delta-AuSn (space group P63/mmc, No. 194), Au-site Pb (PbAu), 1 out of 16 by BEEF-vdW (remark: doubtful: it includes the strain energy of another functional's geometry) => substitution energy 1.10 eV